At the revPBE level, the hcp Ir(11-20) surface (thickness t = 8.3 Å) (remark: doubtful: it includes the strain energy of another functional's geometry) shows a γ_surf of 2.6 J/m². At the r²SCAN level, the (11-20) surface of millerite (NiS) [R3m] (4.7 Å film) (remark: doubtful: it includes the strain energy of another functional's geometry) shows a γ_surf of 0.7 J/m². At the SevenNet-l3i5 (machine-learned potential) level, the rutile MoO2(001) surface (thickness t = 8.0 Å) shows a γ_surf of 1.9 J/m². At the GGA-PBEsol level, the M'-type O4TaY(010) surface (thickness t = 16.3 Å) shows a γ_surf of 0.7 J/m². At the DFT-LDA level, a (11-20) slab of cadmium tin telluride CdSnTe3 [R3m, no. 160] (thickness t = 8.7 Å) (remark: doubtful: it includes the strain energy of another functional's geometry) shows a γ_surf of 0.3 J/m². At the r²SCAN level, the wurtzite AsIn(11-20) surface [P6_3mc, no. 186] (thickness t = 6.4 Å) shows a γ_surf of 0.5 J/m². In the lab, AsIn (F-43m) shows a surface energy of 0.43 J/m² (single crystal, (110) face, indentation). At the r²SCAN level, the beta-N4Sn3(0001) surface [P6_3/m, no. 176] (thickness t = 8.6 Å) shows a γ_surf of 1.8 J/m². According to GGA-PBE, the GeSe2(110) surface [I-42d, no. 122] (thickness t = 10.7 Å) has a γ_surf of 0.4 J/m². According to GGA-PBE, the (10-10) surface of wurtzite AlN [P63mc] (5.4 Å film) has a γ_surf of 2.0 J/m². According to GGA-PBE, the B2 W0.5Mo0.5(110) surface (thickness t = 17.9 Å) has a γ_surf of 3.0 J/m². At the r²SCAN level, the GeMgP2(010) surface [Pna2_1, no. 33] (thickness t = 8.2 Å) shows a γ_surf of 0.7 J/m². At the GGA-PBEsol level, the zircon-type LuO4V(110) surface (thickness t = 4.9 Å) shows a γ_surf of 0.8 J/m². At the GGA-PBE level, the CdPbSeTe(11-20) surface [P3m1, no. 156] (thickness t = 6.9 Å) shows a γ_surf of 0.2 J/m². According to DFT-LDA, a (11-20) slab of lanthanum cobalt germanide LaCo2Ge [R-3m, no. 166] (thickness t = 8.1 Å) has a γ_surf of 1.6 J/m². At the GGA-PBEsol level, the (11-20) surface of K4SeTe [R-3m] (5.6 Å film) shows a γ_surf of 0.2 J/m². At the MACE-MPA-0 (machine-learned potential) level, the (100) surface of Sr2HfZrO6 [I4/m] (11.5 Å film) shows a γ_surf of 1.1 J/m².